Simulation summary

| crystal | case | functional | remark | ionization potential [eV] |
|---|---|---|---|---|
| BiSbSeTe2 | two-dimensional crystal, 2L, parallel, top-layer Te over bottom-layer Se | PBE+D3(BJ) | doubtful | 4.8 |
| InGaTe2 (indium gallium telluride) | two-dimensional crystal | PBE+D3(BJ) | doubtful | 5.3 |
| Bi2Te3 | sheet, two layers, parallel, Te over a deeper Te | r2SCAN+D3(BJ) | - | 5.1 |
| moly disulfide (MoS2) | two-dimensional crystal | MS2 | - | 6.1 |
| BiSbTe3 | two-dimensional crystal, 2L, parallel, top-layer Te over bottom-layer Sb | PBEsol+D3(BJ) | doubtful | 4.8 |
| CdSc2Se4 | sheet, two layers, turned 180°, Se over Sc | PBE+D3(BJ) | doubtful | 5.2 |
| HSi3 | two-dimensional crystal | rev-vdW-DF2 | - | 4.8 |
| MnBi2Te4 (manganese bismuth telluride) | two-dimensional crystal, 2L, parallel, top-layer Te over bottom-layer Bi | PBE+rVV10L+U | - | 4.7 |
| HfSe2 | sheet, two layers, parallel, Se over Hf | DFT-PBE | - | 5.5 |
| boron antimonide (BSb) | two-dimensional crystal | SCAN | - | 4.7 |
| SSeW | two-dimensional crystal, parallel-stacked bilayer with S in the hollow position | DFT-PBE | doubtful | 4.2 |
| molybdenum(IV) telluride (MoTe2) | two-dimensional crystal, parallel-stacked bilayer with Te in the hollow position | DFT (LDA) | doubtful | 5.0 |
| BiGeSbTe4 | two-dimensional crystal | DFT (LDA) | doubtful | 5.4 |
| GeSb2Se4 | sheet | r2SCAN+rVV10 | doubtful | 5.0 |
| MoSeTe | two-dimensional crystal, double layer, interlayer rotation 180°, Se at the Te top site | DFT-HSE06 | doubtful | 4.5 |
| indium(II) sulfide (InS) | two-dimensional crystal, two monolayers stacked with a 180° twist, sulfur above sulfur | DFT-HSE06 | - | 6.7 |
| CdInAlS4 (cadmium indium aluminum sulfide) | two-dimensional crystal, two monolayers stacked with a 180° twist, sulfur above sulfur | DFT (LDA) | doubtful | 5.0 |
| tungsten(IV) selenide (WSe2) | two-dimensional crystal, bilayer, 180° twist, Se above a hollow site | DFT (LDA) | - | 5.3 |
| Sb2Se2Te | two-dimensional crystal, 2L, parallel, top-layer Se over bottom-layer Te | DFT-HSE06 | doubtful | 4.6 |
| PtSSe | two-dimensional crystal, double layer, interlayer rotation 180°, Se at the Pt top site | DFT (LDA) | doubtful | 6.2 |
| AsSbSe2Te | two-dimensional crystal | DFT-r2SCAN | doubtful | 5.6 |
| BiSbSe2Te | sheet, two layers, parallel, Se over Sb | HSEsol | doubtful | 5.7 |
| WS2 | sheet, two layers, turned 180°, S over S | PBE+D3(BJ) | - | 5.5 |
| cobalt(IV) oxide (CoO2) | two-dimensional crystal, 2L, parallel, top-layer O over bottom-layer Co | LDA+U | - | 8.6 |